First-principles data

## EuRb2Br5 (Pnma, no. 62)
r2SCAN+rVV10 results
average QTAIM charge of Rb: 0.84 e
average QTAIM charge of Eu: 1.87 e
average QTAIM charge of Br: -0.71 e